First-principles data

Calculations on the RbNiBr3 (10-10) surface [P6_3/mmc] (18.8 Å thick film) with DFT (PBEsol) (remark: not the ground state) yield an EA of 4.1 eV.